In experiments on YAsO4 (I41/amd), the density is 4.85 g/cm³ (chernovite (zircon type)). With r2SCAN meta-GGA, we obtain for zircon-type YAsO4 a D_calc of 4.81 g/cm³, an energy relative to competing phases of -191 meV/atom and an energy of cohesion of 5.68 eV/atom. Calculations on monoclinic Zr3NiGe3 in C2/m, No. 12 with r2SCAN meta-GGA yield a D_calc of 7.50 g/cm³, an energy relative to competing phases of 10 meV/atom, an energy of cohesion of 5.62 eV/atom and a total DOS at the Fermi energy of 0.46 per eV per atom. With r2SCAN+rVV10, we obtain for (H3O)UVO6 in P21/c a D_calc of 4.92 g/cm³, an energy relative to competing phases of 12 meV/atom and an energy of cohesion of 5.36 eV/atom. Calculations on monoclinic Pd16CdSi15 in Cm, No. 8 with r2SCAN meta-GGA yield a D_calc of 7.76 g/cm³, an energy relative to competing phases of 10 meV/atom, an energy of cohesion of 4.77 eV/atom and a total DOS at the Fermi energy of 0.23 per eV per atom. Calculations on Ba16Co15SbO48 in P-1 with r2SCAN+U yield a D_calc of 6.11 g/cm³ and an energy relative to competing phases of 10 meV/atom. With DFT (PBEsol), we obtain for tetragonal LaMn2Si2 in I4/mmm, No. 139 a D_calc of 6.14 g/cm³, an energy relative to competing phases of 22 meV/atom and a total DOS at the Fermi energy of 0.65 per eV per atom. Calculations on Ti6N5 in C2/m with r2SCAN meta-GGA yield a D_calc of 5.23 g/cm³, an energy relative to competing phases of -31 meV/atom, an energy of cohesion of 6.59 eV/atom and a total DOS at the Fermi energy of 0.45 per eV per atom. In experiments on Ba2TiSi2O8 (P4bm), the density is 4.43 g/cm³ (fresnoite). Calculations on tetragonal Ba2TiSi2O8 in P4bm, No. 100 with r2SCAN meta-GGA yield a D_calc of 4.41 g/cm³, an energy relative to competing phases of -19 meV/atom and an energy of cohesion of 6.43 eV/atom. Calculations on luzonite-type In3GaAs4 in P-43m with r2SCAN meta-GGA yield a D_calc of 5.49 g/cm³, an energy relative to competing phases of 16 meV/atom and an energy of cohesion of 3.07 eV/atom. Calculations on monoclinic Eu3NbO6 in P2_1/c, No. 14 with r2SCAN meta-GGA yield a D_calc of 7.49 g/cm³, an energy relative to competing phases of -68 meV/atom and an energy of cohesion of 6.25 eV/atom. With r2SCAN+rVV10, we obtain for monoclinic AgRhTe4 in P2/m, No. 10 a D_calc of 7.62 g/cm³, an energy relative to competing phases of 29 meV/atom, an energy of cohesion of 3.41 eV/atom and a total DOS at the Fermi energy of 0.33 per eV per atom. With r2SCAN meta-GGA, we obtain for cubic Pr3ErO6 in Ia-3, No. 206 a D_calc of 6.75 g/cm³ and an energy relative to competing phases of 27 meV/atom. Calculations on tetragonal Mg16Co15PbGe16 in I-42m, No. 121 with r2SCAN meta-GGA yield a D_calc of 5.79 g/cm³, an energy relative to competing phases of 62 meV/atom, an energy of cohesion of 3.55 eV/atom and a total DOS at the Fermi energy of 0.45 per eV per atom. Calculations on orthorhombic AlSiCN in Pmn2_1, No. 31 with r2SCAN+rVV10 yield a D_calc of 3.25 g/cm³, an energy relative to competing phases of 53 meV/atom and an energy of cohesion of 6.21 eV/atom. With r2SCAN meta-GGA, we obtain for monoclinic perovskite BiScO3 a D_calc of 7.29 g/cm³, an energy relative to competing phases of 25 meV/atom and an energy of cohesion of 5.49 eV/atom. With r2SCAN+D4, we obtain for Zn8AsP7Se8S16 in Cm a D_calc of 3.83 g/cm³ and an energy relative to competing phases of 35 meV/atom. Calculations on Zr6ZnGa in Pm-3 with r2SCAN meta-GGA yield a D_calc of 6.84 g/cm³, an energy relative to competing phases of 46 meV/atom, an energy of cohesion of 5.04 eV/atom and a total DOS at the Fermi energy of 0.38 per eV per atom. With r2SCAN+rVV10, we obtain for rhombohedral CdInSbTe in R3m, No. 160 a D_calc of 5.70 g/cm³, an energy relative to competing phases of 17 meV/atom and an energy of cohesion of 2.66 eV/atom. Calculations on rhombohedral Bi3InSe6 in R3m, No. 160 with r2SCAN+rVV10 yield a D_calc of 7.18 g/cm³, an energy relative to competing phases of 4 meV/atom and an energy of cohesion of 3.14 eV/atom. With r2SCAN meta-GGA, we obtain for rhombohedral TcFe12 in R-3, No. 148 a D_calc of 8.21 g/cm³, an energy relative to competing phases of 23 meV/atom, an energy of cohesion of 4.76 eV/atom and a total DOS at the Fermi energy of 0.77 per eV per atom. Calculations on chalcopyrite ZnSiSb2 with r2SCAN+rVV10 yield a D_calc of 5.16 g/cm³, an energy relative to competing phases of 40 meV/atom and an energy of cohesion of 3.02 eV/atom. Calculations on orthorhombic Ti3SiN in Cmcm, No. 63 with r2SCAN+rVV10 yield a D_calc of 4.77 g/cm³, an energy relative to competing phases of -39 meV/atom, an energy of cohesion of 6.20 eV/atom and a total DOS at the Fermi energy of 0.46 per eV per atom. With r2SCAN meta-GGA, we obtain for tetragonal Fe3B2 in P4/mbm, No. 127 a D_calc of 7.11 g/cm³, an energy relative to competing phases of -2 meV/atom, an energy of cohesion of 5.53 eV/atom and a total DOS at the Fermi energy of 0.43 per eV per atom. Experimentally, WO3 (monoclinic, P21/c) has a density of 7.2 g/cm³. With r2SCAN+U+rVV10, we obtain for tetragonal WO3 in P4/nmm, No. 129 a D_calc of 6.96 g/cm³ and an energy relative to competing phases of 18 meV/atom. With r2SCAN meta-GGA, we obtain for double perovskite Ba2MgUO6 a D_calc of 7.12 g/cm³, an energy relative to competing phases of -18 meV/atom and an energy of cohesion of 6.14 eV/atom. With r2SCAN meta-GGA, we obtain for trigonal Rh3Cu2Sb in P-3m1, No. 164 a D_calc of 11.02 g/cm³, an energy relative to competing phases of 0 meV/atom, an energy of cohesion of 4.65 eV/atom and a total DOS at the Fermi energy of 0.66 per eV per atom. Calculations on orthorhombic BaY2ZnO5 in Pnma, No. 62 with r2SCAN+rVV10 yield a D_calc of 6.21 g/cm³, an energy relative to competing phases of -2 meV/atom and an energy of cohesion of 6.21 eV/atom. With r2SCAN meta-GGA, we obtain for cubic W3Mo in Fm-3m, No. 225 a D_calc of 16.97 g/cm³, an energy relative to competing phases of 2 meV/atom, an energy of cohesion of 7.39 eV/atom and a total DOS at the Fermi energy of 0.45 per eV per atom. Calculations on orthorhombic TiNb2Si6 in C222, No. 21 with r2SCAN meta-GGA yield a D_calc of 5.16 g/cm³, an energy relative to competing phases of 0 meV/atom, an energy of cohesion of 5.60 eV/atom and a total DOS at the Fermi energy of 0.23 per eV per atom. Calculations on tetragonal UNiSb2 in P4/nmm, No. 129 with r2SCAN+rVV10 yield a D_calc of 10.23 g/cm³, an energy relative to competing phases of 29 meV/atom, an energy of cohesion of 4.65 eV/atom and a total DOS at the Fermi energy of 0.68 per eV per atom. Calculations on triclinic Sr7Mn4SnSb4O24 in P1, No. 1 with HSE06 hybrid DFT yield a D_calc of 6.06 g/cm³ and an energy relative to competing phases of 58 meV/atom. Calculations on orthorhombic NaV3O7 in Pmmn, No. 59 with r2SCAN meta-GGA yield a D_calc of 3.48 g/cm³, an energy relative to competing phases of 39 meV/atom and an energy of cohesion of 5.73 eV/atom.